Simulation summary

r2SCAN with semicore states run on amorphous InGaZnO4 with a low mass density of 4.75 g cm⁻³, O atom (bonded to 2 In and 2 Zn at 1.99 to 2.24 Å), quenched sample no. 7, free of defects (remark: such values missed their lab check; a learned potential made the glass; the sign means little, as η is near 1) finished: oxygen-17 quadrupolar coupling C_Q = -1.40 MHz